Simulation summary

We ran r2SCAN+rVV10 on the reaction O-H* + SnEt4 → O-SnEt3* + C2H6 (first ligand exchange) on α-cristobalite SiO2(101) surface with 4.9 single silanol groups/nm² (simulation box cross-sectional area: 1.63 nm2) (remark: charges from the smooth valence density) and found that its Bader charge on the reacting O atom in the transition state is -1.50 e, its Bader charge on the reacting H atom in the transition state is 0.36 e, its Bader charge on the reacting Sn atom in the transition state is 1.56 e and its Bader charge on the reacting C atom in the transition state is -0.37 e.